With r2SCAN+SOC, we obtain for BiBrCl2 (Cm) a valence-band spin-splitting energy of 59 meV, a conduction-band spin splitting of 46 meV and a spin-splitting coefficient α_CB of 0.23 eV Å.